compound  symmetry  system  method  result
InGeSe₃  R3̄, No. 148  temperature: 600, bands: hse06, carriers: electrons, doping: 19  AMSET without the carriers' screening of phonons (r²SCAN's bands fitted to HSE06's, with spin-orbit coupling)  μ_n at 600 K from AMSET 149 cm²/Vs; second-best-axis μ_n at 600 K computed with AMSET 172 cm²/Vs; fraction of electron scattering due to polar phonons in the pure crystal at 600 K 96 %; Fröhlich scattering rate for electrons in the pristine material at 600 K 71.4 per ps; electron drift mobility μ computed using AMSET at a carrier density of 10¹⁹ cm⁻³ and 600 K 126 cm²/Vs; σ (AMSET, n_e = 10¹⁹ cm⁻³, T = 600 K) 202 S/cm
ZnIn₃AsSe₄  P1, No. 1  -  AMSET without the carriers' screening of phonons (r²SCAN's bands fitted to HSE06's, with spin-orbit coupling)  μ_n at 600 K from AMSET 166 cm²/Vs; AMSET power factor at 600 K and optimal electron doping 4.8 μW/(cm K²); AMSET-predicted Seebeck coefficient α at 600 K for 10¹⁹ cm⁻³ electron doping -154 μV/K; maximum n-type thermoelectric figure of merit at 600 K for an assumed κ_L 0.24; second-best-axis μ_n at 600 K computed with AMSET 163 cm²/Vs; Fröhlich scattering rate for electrons in the pristine material at 600 K 68.9 per ps
CsGaS₂-mC16  -  -  AMSET without the carriers' screening of phonons (r²SCAN's bands fitted to HSE06's, with spin-orbit coupling)  μ_n at 600 K from AMSET 12 cm²/Vs; AMSET power factor at 600 K and optimal electron doping 3.2 μW/(cm K²); AMSET-predicted Seebeck coefficient α at 600 K for 10¹⁹ cm⁻³ electron doping -295 μV/K; maximum n-type thermoelectric figure of merit at 600 K for an assumed κ_L 0.15; second-best-axis μ_n at 600 K computed with AMSET 12 cm²/Vs; Fröhlich scattering rate for electrons in the pristine material at 600 K 386.6 per ps
wurtz-stannite Cu₂MgSiSe₄  -  -  AMSET without the carriers' screening of phonons (r²SCAN's bands fitted to HSE06's, with spin-orbit coupling)  μ_n at 600 K from AMSET 180 cm²/Vs; AMSET power factor at 600 K and optimal electron doping 5.8 μW/(cm K²); AMSET-predicted Seebeck coefficient α at 600 K for 10¹⁹ cm⁻³ electron doping -181 μV/K; maximum n-type thermoelectric figure of merit at 600 K for an assumed κ_L 0.29; second-best-axis μ_n at 600 K computed with AMSET 187 cm²/Vs; Fröhlich scattering rate for electrons in the pristine material at 600 K 42.8 per ps
sulvanite-type Cu₃VTe₄  -  temperature: 600, carriers: electrons, doping: 19  AMSET, without screening, in r²SCAN with spin-orbit coupling  μ_n at 600 K from AMSET 10 cm²/Vs; AMSET-predicted Seebeck coefficient α at 600 K for 10¹⁹ cm⁻³ electron doping -623 μV/K; AMSET power factor at 600 K and optimal electron doping 38.7 μW/(cm K²)
In₄Se₃  Pnnm, No. 58  -  AMSET without the carriers' screening of phonons (r²SCAN's bands fitted to HSE06's, with spin-orbit coupling)  μ_n at 600 K from AMSET 111 cm²/Vs; AMSET power factor at 600 K and optimal electron doping 8.9 μW/(cm K²); AMSET-predicted Seebeck coefficient α at 600 K for 10¹⁹ cm⁻³ electron doping -195 μV/K; maximum n-type thermoelectric figure of merit at 600 K for an assumed κ_L 0.31; second-best-axis μ_n at 600 K computed with AMSET 105 cm²/Vs; Fröhlich scattering rate for electrons in the pristine material at 600 K 89.5 per ps
CuAuS  Cmcm  -  AMSET without the carriers' screening of phonons (r²SCAN's bands fitted to HSE06's, with spin-orbit coupling)  μ_n at 600 K from AMSET 59 cm²/Vs; AMSET power factor at 600 K and optimal electron doping 15.5 μW/(cm K²); AMSET-predicted Seebeck coefficient α at 600 K for 10¹⁹ cm⁻³ electron doping -327 μV/K; maximum n-type thermoelectric figure of merit at 600 K for an assumed κ_L 0.61; second-best-axis μ_n at 600 K computed with AMSET 52 cm²/Vs; Fröhlich scattering rate for electrons in the pristine material at 600 K 63.8 per ps
Cu₂HgSiSeS₃  Cm, No. 8  -  AMSET without the carriers' screening of phonons (r²SCAN's bands fitted to HSE06's, with spin-orbit coupling)  μ_n at 600 K from AMSET 81 cm²/Vs; AMSET power factor at 600 K and optimal electron doping 4.6 μW/(cm K²); AMSET-predicted Seebeck coefficient α at 600 K for 10¹⁹ cm⁻³ electron doping -198 μV/K; maximum n-type thermoelectric figure of merit at 600 K for an assumed κ_L 0.23; second-best-axis μ_n at 600 K computed with AMSET 80 cm²/Vs; Fröhlich scattering rate for electrons in the pristine material at 600 K 90.6 per ps
ordered CuGaSe₁.₅S₀.₅  C2, No. 5  -  AMSET without the carriers' screening of phonons (r²SCAN's bands fitted to HSE06's, with spin-orbit coupling)  μ_n at 600 K from AMSET 288 cm²/Vs; AMSET-predicted Seebeck coefficient α at 600 K for 10¹⁹ cm⁻³ electron doping -159 μV/K; second-best-axis μ_n at 600 K computed with AMSET 291 cm²/Vs; Fröhlich scattering rate for electrons in the pristine material at 600 K 35.5 per ps; fraction of electron scattering due to polar phonons in the pure crystal at 600 K 93 %; σ (AMSET, n_e = 10¹⁹ cm⁻³, T = 600 K) 296 S/cm
SrBi₂Te₄  R3̄m, No. 166  -  AMSET without the carriers' screening of phonons (r²SCAN's bands fitted to HSE06's, with spin-orbit coupling)  μ_n at 600 K from AMSET 44 cm²/Vs; AMSET power factor at 600 K and optimal electron doping 3.2 μW/(cm K²); AMSET-predicted Seebeck coefficient α at 600 K for 10¹⁹ cm⁻³ electron doping -213 μV/K; maximum n-type thermoelectric figure of merit at 600 K for an assumed κ_L 0.16; second-best-axis μ_n at 600 K computed with AMSET 63 cm²/Vs; Fröhlich scattering rate for electrons in the pristine material at 600 K 141.0 per ps
AgCd₂AlSe₂S₂  Cm, No. 8  -  AMSET without the carriers' screening of phonons (r²SCAN's bands fitted to HSE06's, with spin-orbit coupling)  μ_n at 600 K from AMSET 59 cm²/Vs; AMSET power factor at 600 K and optimal electron doping 3.5 μW/(cm K²); AMSET-predicted Seebeck coefficient α at 600 K for 10¹⁹ cm⁻³ electron doping -201 μV/K; maximum n-type thermoelectric figure of merit at 600 K for an assumed κ_L 0.18; second-best-axis μ_n at 600 K computed with AMSET 58 cm²/Vs; Fröhlich scattering rate for electrons in the pristine material at 600 K 120.9 per ps
ordered AlSb₀.₁₂₅As₀.₈₇₅  F4̄3m, No. 216  temperature: 600, carriers: electrons, doping: 19  AMSET, without screening, in r²SCAN with spin-orbit coupling  μ_n at 600 K from AMSET 155 cm²/Vs; AMSET-predicted Seebeck coefficient α at 600 K for 10¹⁹ cm⁻³ electron doping -240 μV/K; AMSET power factor at 600 K and optimal electron doping 12.2 μW/(cm K²)
PS₂  P2₁, No. 4  -  AMSET without the carriers' screening of phonons (r²SCAN's bands fitted to HSE06's, with spin-orbit coupling)  μ_n at 600 K from AMSET 11 cm²/Vs; AMSET power factor at 600 K and optimal electron doping 9.2 μW/(cm K²); AMSET-predicted Seebeck coefficient α at 600 K for 10¹⁹ cm⁻³ electron doping -452 μV/K; maximum n-type thermoelectric figure of merit at 600 K for an assumed κ_L 0.41; second-best-axis μ_n at 600 K computed with AMSET 5 cm²/Vs; Fröhlich scattering rate for electrons in the pristine material at 600 K 124.2 per ps
LiAgGa₂S₄  I4̄, No. 82  -  AMSET without the carriers' screening of phonons (r²SCAN's bands fitted to HSE06's, with spin-orbit coupling)  μ_n at 600 K from AMSET 56 cm²/Vs; AMSET power factor at 600 K and optimal electron doping 3.5 μW/(cm K²); AMSET-predicted Seebeck coefficient α at 600 K for 10¹⁹ cm⁻³ electron doping -215 μV/K; maximum n-type thermoelectric figure of merit at 600 K for an assumed κ_L 0.18; second-best-axis μ_n at 600 K computed with AMSET 56 cm²/Vs; Fröhlich scattering rate for electrons in the pristine material at 600 K 103.6 per ps
kesterite Cu₂ZnGeS₄  I4̄, No. 82  temperature: 600, bands: hse06, carriers: electrons, doping: 19  AMSET without the carriers' screening of phonons (r²SCAN's bands fitted to HSE06's, with spin-orbit coupling)  μ_n at 600 K from AMSET 148 cm²/Vs; second-best-axis μ_n at 600 K computed with AMSET 143 cm²/Vs; fraction of electron scattering due to polar phonons in the pure crystal at 600 K 92 %; Fröhlich scattering rate for electrons in the pristine material at 600 K 40.9 per ps; electron drift mobility μ computed using AMSET at a carrier density of 10¹⁹ cm⁻³ and 600 K 93 cm²/Vs; σ (AMSET, n_e = 10¹⁹ cm⁻³, T = 600 K) 148 S/cm
CuMg₂AlSe₄  I4̄2m, No. 121  -  AMSET without the carriers' screening of phonons (r²SCAN's bands fitted to HSE06's, with spin-orbit coupling)  μ_n at 600 K from AMSET 109 cm²/Vs; AMSET power factor at 600 K and optimal electron doping 4.3 μW/(cm K²); AMSET-predicted Seebeck coefficient α at 600 K for 10¹⁹ cm⁻³ electron doping -185 μV/K; maximum n-type thermoelectric figure of merit at 600 K for an assumed κ_L 0.22; second-best-axis μ_n at 600 K computed with AMSET 107 cm²/Vs; Fröhlich scattering rate for electrons in the pristine material at 600 K 74.9 per ps